[r2SCAN+SOC] NaLi3ZrSe2S2 (Cmm2): enthalpy of formation = -1.47 eV per atom
[rVV10] STe3TiV (P3m1): enthalpy of formation = -0.61 eV per atom
[r²SCAN] Au7Si (Fm-3m): enthalpy of formation = 0.12 eV per atom
[GGA-PBEsol] La5RuSe4 (I4/m): enthalpy of formation = -1.60 eV per atom
[MACE-MPA-0 (machine-learned potential)] MnRhZn6 (Fm-3m): enthalpy of formation = -0.17 eV per atom
[HSE] Cd4PbS3Te2 (I4/mmm) (remark: doubtful: it includes the strain energy of another functional's geometry): enthalpy of formation = -0.45 eV per atom
[SCAN+rVV10] YMn2Ga2 (I4/mmm) (remark: not the ground state; doubtful): enthalpy of formation = -0.43 eV per atom
[RPA@r2SCAN] AlH6KRu (P312): enthalpy of formation = -0.24 eV per atom
[SevenNet-0 (machine-learned potential)] Li2Nb2SeS5 (Cm): enthalpy of formation = -0.96 eV per atom
[LDA] Pb9S21Sb8 (C2/c) (remark: doubtful: it includes the strain energy of another functional's geometry): enthalpy of formation = -0.45 eV per atom
[MS0] C14H4Te12 (P-1) (remark: doubtful: it includes the strain energy of another functional's geometry): enthalpy of formation = 0.67 eV per atom
[HSE] S3SeWZr (Pm) (remark: doubtful: it includes the strain energy of another functional's geometry): enthalpy of formation = -0.95 eV per atom
[GGA-PBEsol] Ca2O4Zr (I4/mmm): enthalpy of formation = -3.15 eV per atom
[optPBE-vdW] CuIn3Lu4 (P4/mmm) (remark: doubtful: it includes the strain energy of another functional's geometry): enthalpy of formation = -0.35 eV per atom
[r²SCAN] Cs2SnF6 (cesium hexafluorostannate) (Fm-3m): enthalpy of formation = -3.00 eV per atom
[GGA-PBEsol] InN3Ti4 (P63/mmc): enthalpy of formation = -1.61 eV per atom
[GGA-PBEsol] Al3As2B4P5 (Imm2): enthalpy of formation = -0.21 eV per atom
[r²SCAN] Cd2Mg3Se6Zn (P3m1): enthalpy of formation = -1.11 eV per atom
[GAM] Pb3Hg5S8 (P3m1) (remark: doubtful: it includes the strain energy of another functional's geometry): enthalpy of formation = -0.07 eV per atom
[GGA-PBEsol] Cd5HgSTe5 (Pmm2): enthalpy of formation = -0.36 eV per atom
[SG4] AlBiHRb (P3m1): enthalpy of formation = -0.18 eV per atom
[MACE-MPA-0 (machine-learned potential)] NbSe6Sn2 (C2/m) (remark: doubtful: it includes the strain energy of another functional's geometry): enthalpy of formation = -0.46 eV per atom
[GGA-PBEsol] Cu2PbSe2Te (Imm2): enthalpy of formation = -0.13 eV per atom
[r²SCAN] Al6CrMn8V (I4/mmm) (remark: doubtful): enthalpy of formation = -0.26 eV per atom